DFT results

Formula	Space group	Case	Theory	Result
Ti2HfCN2	Immm	Bi at the Ti position (Bi_Ti), with 25% bismuth and -0.8% equibiaxial strain parallel to (100) in the ordered crystal's frame	r2SCAN meta-GGA	mean density of states in a window of roughly ±0.4 eV centred on EF 0.326 states/eV per atom
NaBiZr2O6	C2/m	-	PBEsol+U	conduction-band effective mass 1.53 m_e
SnSSe	P2_1/m	nanosheet, 1 monolayer	PBE+D3	valence band maximum below the vacuum level 6.43 eV
GaAlN2(11-20) surface	P3m1	7.9 Å thick	DFT-LDA	electron affinity χ 3.99 eV
Ba2SrCaZr4O12	I4/mmm	-	DFT-LDA	conduction-band effective mass 0.49 m_e
La3Y	P6_3/mmc	Lu at the Y position (Lu_Y), site fraction 1/6	PW91	mean density of states in a window of roughly ±0.4 eV centred on EF 1.772 states/eV per atom
Ta3CN2(010) surface	Amm2	18.5 Å thick	DFT (PBE)	work function φ 4.45 eV
Hf3ZrO8	P2_1	-	DFT (PBEsol)	density 9.166 g/cm3; mean nearest-neighbor separation 2.085 Å; length of lattice vector a 5.150 Å; b 10.09 Å; lattice parameter c 5.261 Å; angle between the a and c axes of the conventional cell 90.01 deg